compound & symmetry & functional & remark & result \\
\hline
Al$_5$PAs$_2$Sb$_2$ & R3m & PET-OMat-S (machine-learned potential) & - & C$_{44}$ 30.79 GPa; Voigt-Reuss-Hill Poisson ratio ν$_{VRH}$ 0.261; empirically estimated Vickers hardness 5.130 GPa; longitudinal sound velocity v$_l$ (polycrystalline) 5.371 km/s; transverse elastic wave velocity in the polycrystal 3.055 km/s; Debye temperature Θ$_D$ from the average sound velocity 343.4 K \\
Y$_3$InN$_4$ & C2/c & HSE & doubtful: it includes the strain energy of another functional's geometry & ΔE relative to the C2/m ordered structure (42% unlike pairs) -0.446 meV per atom \\